Sc3TeS2 (P-3m1), -2.25% biaxial strain in the (0001) plane by vdW-DF -> D(E) averaged from about 0.4 eV below to about 0.4 eV above E$_F$ 0.579 states/eV per atom
In$_6$AlP$_3$As$_4$ (No. 160), pressure: 1 GPa by GGA-PBEsol -> D(E) averaged from about 0.4 eV below to about 0.4 eV above E$_F$ 0.431 states/eV per atom